- CsLa2CuSe6 in #15: HSE06 hybrid DFT calculated Eg (direct) 1.53 eV
- KReO2F4 in #113: r2SCAN+rVV10 net magnetization 0.00 μB per atom
- elpasolite Rb2NaFeF6: r2SCAN meta-GGA magnetisation μ_0M computed with the r²SCAN functional 0.00 T
- CaFe2PdO6 in #15: r2SCAN meta-GGA net magnetization 0.00 μB per atom
- BaSmCuS3 in #63: HSE06 hybrid DFT formation energy -1.92 eV/atom
- FeCoP in #189: GGA-PBE highest magnetic moment on any atom 1.84 Bohr magnetons, saturation magnetisation μ_0M_s 0.75 T, magnitude of the spin polarization at the Fermi level 54 %, magnetic energy difference ΔE = E_other − EFM (lowest-energy other order) 56 meV per magnetic atom
- HfTa5SnSb in Pmm2: r2SCAN meta-GGA bulk modulus B0 179 GPa
- α-lithium gallate, non-spin-polarized: r2SCAN+U+rVV10 formation energy -2.26 eV/atom
- Cs2SrH4 in #139: r2SCAN meta-GGA r2SCAN electronic dielectric constant 2.91
- SrZnSiO4 in #1: GGA-PBE formation energy -2.54 eV/atom
- LiAlO2 in P41212: a fit to the RPA's screening (on r2SCAN's bands) screening parameter μ 1.36 Å⁻¹
- Na2CuMnCl6 in #14: r2SCAN+rVV10 highest magnetic moment on any atom 4.30 Bohr magnetons, saturation magnetisation μ_0M_s 0.00 T, magnetic energy difference ΔE = E_other − EFM (lowest-energy other order) -6.6 meV per magnetic atom
- cuprostibite (dicopper antimonide): GGA-PBE theoretical density 8.27 g cm⁻³, E_compound − E_competing phases 22 meV atom⁻¹, atomisation energy per atom 3.22 eV/atom, density of states at the Fermi level 0.31 per eV per atom; vs experimental value: density = 8.42 g/cm³ (cuprostibite, calculated from cell, natural mineral, X-ray)
- CsCaAs in P4/nmm: GGA-PBE theoretical density 3.63 g cm⁻³, E_compound − E_competing phases -99 meV atom⁻¹, atomisation energy per atom 2.73 eV/atom
- KNi2O4 in #166: r2SCAN meta-GGA theoretical density 4.19 g cm⁻³, atomisation energy per atom 4.32 eV/atom
- CuGaGeS4 in I-4: r2SCAN meta-GGA bulk modulus B0 51 GPa
- CuNi2TeO6 in #1: r2SCAN meta-GGA formation energy -1.05 eV/atom
- EuTiN2 in Fd-3m: r2SCAN meta-GGA elastic shear modulus 122 GPa, modulus of elasticity 302 GPa
- BaPt2Ag3 in P6/mmm: r2SCAN meta-GGA formation energy -0.32 eV/atom
- ordered Mg2.5Zn0.5As2 in #156: HSE06 hybrid DFT calculated Eg (direct) 1.51 eV
- MnFeCl2F4 in #113: r2SCAN+U net magnetization 0.00 μB per atom
- KHSiO3 in #64: r2SCAN+rVV10 net magnetization 0.00 μB per atom
- AgBaN in #131: HSE06 hybrid DFT formation energy -0.11 eV/atom
- rubidium tetrafluoroaurate (RbAuF4) in #221: G0W0@r2SCAN (with r2SCAN's spin-orbit coupling added) calculated minimum direct band gap (G0W0+SOC) 7.76 eV, calculated difference between the direct and fundamental band gaps (G0W0+SOC) 0.00 eV
- KB2PO6 in Fdd2: r2SCAN meta-GGA net magnetization 0.00 μB per atom
- Mn3O8 in P-3: r2SCAN+U highest magnetic moment on any atom 3.17 Bohr magnetons, saturation magnetisation μ_0M_s 0.40 T, magnitude of the spin polarization at the Fermi level 100 %, magnetic energy difference ΔE = E_other − EFM (lowest-energy other order) 6 meV per magnetic atom
- BiThOF5 in P21/m: DD-r2SCANH with spin-orbit coupling calculated bandgap energy 6.26 eV
- cesium lead iodide (CsPbI3) in #63: r2SCAN+rVV10 theoretical density 5.33 g cm⁻³, E_compound − E_competing phases 14 meV atom⁻¹, atomisation energy per atom 2.83 eV/atom
- CsTmCdTe3 in #63: r2SCAN meta-GGA (remark: 4f moments left out) net magnetization 0.00 μB per atom
- TlRaAlF6 in #129: HSE06 hybrid DFT calculated Eg (direct) 6.44 eV
- lead zinc tungstate (Pb2ZnWO6) in #146: HSE06 hybrid DFT calculated bandgap energy 3.75 eV
- UCuPN in #129: r2SCAN meta-GGA highest magnetic moment on any atom 1.06 Bohr magnetons, saturation magnetisation μ_0M_s 0.21 T, magnitude of the spin polarization at the Fermi level 79 %, magnetic energy difference ΔE = E_other − EFM (lowest-energy other order) 35 meV per magnetic atom